Calculated properties

* AlB2N2P (I-4m2), +3% uniaxial strain along [110], other dimensions held: r2SCAN meta-GGA mean nearest-neighbour (NN) spacing 1.795 Å, d_min(B–first shell) 1.744 Å, distance from boron to the furthest atom in its first coordination sphere 1.921 Å
* stannite Ag₂CdSnSe₄: HSE06 hybrid DFT calculated direct band gap 0.775 eV